Calculated properties

Task: estimate the PBEsol result for Fe2CoAu [Pmmm, orthorhombic] (remark: doubtful: it includes the strain energy of another functional's geometry).
Answer: E_f 0.12 eV/atom

Q: What does PBE give for CuNi [P4/mmm, tetragonal] (3 + 3 superlattice)?
A: The electronic DOS in a window of about ±0.4 eV centered on the Fermi energy is 0.941 states/eV per atom, the degree of spin polarisation around EF is -48.48 %, the largest on-site spin moment is 0.607 Bohr magnetons, the direction-averaged Drude plasma frequency is 5.778 eV, the ħω_p,ab is 5.848 eV and the intraband plasma energy for polarisation parallel to the c axis is 5.635 eV.

Task: estimate the r2SCAN result for AgAuTl2O4 [P-6m2, hexagonal] (remark: doubtful: it includes the strain energy of another functional's geometry).
Answer: E_f -0.56 eV/atom

Q: What does PBE give for BaSrCd4As4 [P-3m1] (2 + 2 superlattice)?
A: The E_f is -0.64 eV/atom.

Task: estimate the SevenNet-l3i5 (machine-learned potential) result for BaPBr [Cc, monoclinic] (remark: doubtful: it relaxed to a cell whose proportions differ from the given one's by over 8%).
Answer: E_f -0.98 eV/atom

Q: What does PBE give for MnPtSe2 [Pmma, orthorhombic]?
A: The electronic DOS in a window of about ±0.4 eV centered on the Fermi energy is 0.622 states/eV per atom, the degree of spin polarisation around EF is -14.85 % and the largest on-site spin moment is 3.266 Bohr magnetons.

Q: What does RPBE give for HfTiCN [P3m1, trigonal] (3 + 3 superlattice) (remark: doubtful: it includes the strain energy of another functional's geometry)?
A: The E_f is -1.00 eV/atom.

Task: estimate the WC result for TaNbN2 [P-6m2].
Answer: electronic DOS in a window of about ±0.4 eV centered on the Fermi energy 0.098 states/eV per atom